First-principles data

oxygen at a coherent Σ3 (111)[1-10] twin boundary in face-centered cubic iridium, replacing Ir, 3.12 solute atoms per nm² / r²SCAN / nearest-neighbor O-Ir distance (shortest): 1.98 Å / oxygen solute charge by Bader partitioning: -0.85 e / grain boundary expansion relative to the clean boundary, measured along the boundary normal: -0.03 Å